DFT results

| Crystal | Symmetry | Method | Electron effective mass m* [mₑ] |
|---|---|---|---|
| tetragonal NaCuInGaTe4 | I-4 | r2SCAN+rVV10+SOC | 0.10 |
| tetragonal Mg2GeO4 | I-42d | DFT (r2SCAN) | 0.37 |